Computed values

Compound & Symmetry & Theory & Result & experimental value \\
\hline
orthorhombic magnesium silicon nitride & - & LDA & ρ 3.21 g/cm³; E_compound − E_competing phases -212 meV per atom & density 3.12 g/cm³ (X-ray density, X-ray powder diffraction) \\
PdRuF6 & #148 & r2SCAN & ρ 5.09 g/cm³; E_compound − E_competing phases -49 meV per atom; atomization energy per atom 3.74 eV/atom & - \\
Cu2SnTe3 & #44 & r²SCAN+rVV10 & ρ 6.16 g/cm³; E_compound − E_competing phases 18 meV per atom; atomization energy per atom 3.36 eV/atom; density of states at the Fermi energy 0.07 per eV per atom & Cu2SnTe3 (cubic, F-43m): density 6.29 g/cm³ (X-ray density from lattice parameters) \\
PtScTe & P-3m1 & r2SCAN & ρ 7.52 g/cm³; atomization energy per atom 4.97 eV/atom; density of states at the Fermi energy 0.103 per eV per atom & - \\
Bi2Se2S & #166 & r2SCAN & ρ 6.91 g/cm³; E_compound − E_competing phases -3 meV per atom; atomization energy per atom 2.95 eV/atom & - \\
HfSnS3 & Pnma & r²SCAN+rVV10 & ρ 5.52 g/cm³; E_compound − E_competing phases -12 meV per atom; atomization energy per atom 5.18 eV/atom & density 5.578 g/cm³ (orthorhombic, calculated from X-ray cell) \\
Mn13Ge2 & #2 & r2SCAN & ρ 6.43 g/cm³; E_compound − E_competing phases 51 meV per atom; atomization energy per atom 3.35 eV/atom; density of states at the Fermi energy 0.52 per eV per atom & - \\
Ra9Sn4O16(O2) & #83 & r2SCAN & ρ 8.56 g/cm³; atomization energy per atom 4.91 eV/atom & - \\
Ba4PbZn2Ge3O14 & P21 & r2SCAN & ρ 5.47 g/cm³; E_compound − E_competing phases 35 meV per atom; atomization energy per atom 4.94 eV/atom & - \\
KLa3NiPtTe3 & #164 & r²SCAN+D4 & ρ 6.48 g/cm³; E_compound − E_competing phases 76 meV per atom; density of states at the Fermi energy 0.43 per eV per atom & - \\
WSi3 & #63 & r2SCAN & ρ 7.87 g/cm³; E_compound − E_competing phases 301 meV per atom; atomization energy per atom 5.43 eV/atom; density of states at the Fermi energy 0.32 per eV per atom & - \\
PbLu5Y6O18 & #6 & r2SCAN & ρ 7.18 g/cm³; E_compound − E_competing phases 80 meV per atom; atomization energy per atom 6.90 eV/atom & - \\
CsAgS & #129 & rev-vdW-DF2 & ρ 5.54 g/cm³; E_compound − E_competing phases 74 meV per atom & - \\
NaSb2F9 & #158 & r²SCAN+rVV10 & ρ 3.89 g/cm³; E_compound − E_competing phases 39 meV per atom; atomization energy per atom 3.86 eV/atom & - \\
RaAcS2 & #166 & r2SCAN & ρ 6.77 g/cm³; E_compound − E_competing phases 16 meV per atom; atomization energy per atom 4.99 eV/atom; density of states at the Fermi energy 0.39 per eV per atom & - \\
CdGe3O7 & #2 & r2SCAN & ρ 5.83 g/cm³; E_compound − E_competing phases 108 meV per atom; atomization energy per atom 4.60 eV/atom & - \\
BOI & #62 & rev-vdW-DF2 & ρ 3.65 g/cm³; E_compound − E_competing phases 73 meV per atom & - \\
TiNbTe4 & Cmcm & r²SCAN+D4 & ρ 6.51 g/cm³; E_compound − E_competing phases 45 meV per atom; density of states at the Fermi energy 0.38 per eV per atom & - \\
PbGd8O13 & #166 & r2SCAN & ρ 8.68 g/cm³; E_compound − E_competing phases 51 meV per atom; atomization energy per atom 6.71 eV/atom & - \\
neodymium aluminate perovskite & #167 & r²SCAN+U & ρ 6.86 g/cm³; E_compound − E_competing phases -74 meV per atom & density 6.89 g/cm³ (perovskite, from unit-cell volume) \\
Li2SrCu2N2 & #127 & r2SCAN & ρ 4.44 g/cm³; E_compound − E_competing phases 27 meV per atom; atomization energy per atom 3.61 eV/atom & - \\
MgAl2Si10O24 & #1 & PBEsol & ρ 1.78 g/cm³; E_compound − E_competing phases 83 meV per atom & - \\
Ti3GeSi5 & C2 & r2SCAN & ρ 4.61 g/cm³; E_compound − E_competing phases 67 meV per atom; atomization energy per atom 5.06 eV/atom; density of states at the Fermi energy 0.40 per eV per atom & - \\
calcium telluride & #216 & r2SCAN & ρ 3.14 g/cm³; atomization energy per atom 3.82 eV/atom & CaTe (B1, Fm-3m): density 4.33 g/cm³; CaTe (Fm-3m): cohesive energy 662 kJ/mol, or 3.43 eV per atom (heats of formation) \\